{"compound": "aqueous-phase [Zn(C₄H₅NO₄)(H₂O)₃]", "system": "octahedral, singlet, ligand bound by 1 amine N and 2 carboxyl O; ligand, in any protonation state: iminodiacetate", "method": "ωB97M-V/SMD//B3LYP-D4 with no outer waters", "Zn–O(carboxy) WBI": 0.12, "Wiberg bond order of the Zn–N(amine) bond": 0.13, "minimum zinc–water Wiberg bond index": 0.10, "highest WBI among the Zn–H2O bonds": 0.11}
{"compound": "aqueous-phase [Zn(C₄H₄O₄)(H₂O)₅]", "system": "octahedral, singlet, ligand bound by 1 carboxyl O; ligand, in any protonation state: succinate", "method": "ωB97M-V/SMD//B3LYP-D4 with no outer waters", "Zn–O(carboxy) WBI": 0.13, "minimum zinc–water Wiberg bond index": 0.10, "highest WBI among the Zn–H2O bonds": 0.11}
{"compound": "aqueous-phase [Zn(C₈H₄O₄)(H₂O)₅]", "system": "octahedral, singlet, ligand bound by 1 carboxyl O; ligand, in any protonation state: phthalate", "method": "ωB97M-V/SMD//B3LYP-D4 with no outer waters", "Zn–O(carboxy) WBI": 0.14, "minimum zinc–water Wiberg bond index": 0.10, "highest WBI among the Zn–H2O bonds": 0.11}
{"compound": "[Zn(C₃H₃O₄)(H₂O)₅]⁺ dissolved in water", "system": "octahedral, singlet, ligand bound by 1 carboxyl O, protonated at carboxyl O; ligand, in any protonation state: malonate", "method": "ωB97M-V/SMD//B3LYP-D4 with no outer waters", "Zn–O(carboxy) WBI": 0.14, "minimum zinc–water Wiberg bond index": 0.10, "highest WBI among the Zn–H2O bonds": 0.12}